Crystal & Symmetry & System & Method & Remark & Result \\
\hline
TaN(100) (cubic, clean, distorted) & - & O atom (bonded to H and O; donating an H bond to N) of intact adsorbed H2O2, coverage 0.65 per nm² & r²SCAN ΔSCF on r²SCAN+rVV10 geometries & its lab check passed, but had no case like this; the thin slab distorts; the surface is metastable, as it has a lower form; the slab is probably too thin, so it may be 0.4 eV off; at best metastable, as a reacted form is lower & O 1s BE (vs. E_F, one-point calibration to experiment) 531.93 eV \\
Ti2AlN & P63/mmc & Si migration by the vacancy mechanism, on Al's site, paired with a vacancy of Al & r2SCAN & - & Q_Bader(Si), lowest-energy state -1.64 e; μ(Si) in the lowest-energy state 0.01 μ_B; relaxation volume in the lowest-energy state -4.5 Å^3; nearest silicon-titanium separation in the lowest-energy state 2.73 Å; nearest silicon-aluminum separation in the lowest-energy state 2.94 Å \\